Simulation summary

Ag3F2 [P63/mmc], (10-10) surface / RPBE (remark: relaxed again to an a axis 7% longer than its try's) / E_ad of H using RPBE: 0.02 eV
Zn2P [P-3m1], (10-11) surface / RPBE / E_ad of H using RPBE: 0.24 eV / RPBE-calculated adsorption energy E_ads for OH: 0.13 eV / relative adsorption energy E_ad(H) − E_ad(OH) at the RPBE level: 0.11 eV